Simulation summary

Q: What does GGA-PBEsol give for BaSrPb2O6 (Imm2) (remark: doubtful: the cell and its end members may not have kept one structure)?
A: The energy of mixing from BaPbO3 and SrPbO3 in the Imma structure is 3.533 meV/atom.